DFT results

## non-crystalline InGaZnO4, arsenic on the indium site, mean over sites
HSE06 results
remark: this method failed its lab check; a learned potential made the glass
effective correlation energy U for charge state +1: -1.20 eV

## non-crystalline AlN, silicon on the aluminum site, mean over sites
HSE06 results
remark: this method failed its lab check in oxides; a learned potential made the glass; only 2 of 6 sites gave a value
effective correlation energy U for charge state 0: -1.03 eV